Computed values

rev-vdW-DF2 gives adsorbed cyclo-BBB on the (0001) surface of ruthenium (remark: some starts fell apart, so it may be short-lived) a minimum bond length from adsorbed-species boron to surface ruthenium of 2.07 angstrom and a maximum B–B bond distance in the adsorbate of 1.74 angstrom.